Calculated properties

Crystal; Space group; Case; Method; Anharmonicity σ, without zero-point motion, at 300 K by SCPH in a learned potential
monoclinic CuHg₂InSe₄ (copper mercury indium selenide); Cm; temperature: 300; PET-MAD, anharmonic (SCPH), on a structure that the potential relaxed and DFT didn't; 0.34